Simulation summary

Fe2STe, sheet, +4.8% uniaxial strain in its plane, at right angles to a shortest lattice vector, other dimensions held by DFT-PBEsol (remark: doubtful) → work function φ 4.4 eV
HfTaSe4, two-dimensional crystal, -1% in-plane biaxial strain by DFT-PBE → work function φ 4.9 eV
SnHgTeSe, two-dimensional crystal, uniaxially strained in-plane by +1.5%, normal to a shortest lattice vector by DFT-PBE (remark: doubtful) → work function φ 4.6 eV
CoPdBr4, sheet, on the lattice of CoNiBr4 by optB86b-vdW → work function φ 5.5 eV
WReSe3Te, two-dimensional crystal by DFT (LDA) (remark: doubtful) → work function φ 4.6 eV
WS2, two-dimensional crystal by MS2 → work function φ 5.8 eV
WTaS4, two-dimensional crystal by vdW-DF-cx → work function φ 5.9 eV
VSe2, two-dimensional crystal by DFT-PBE → work function φ 5.0 eV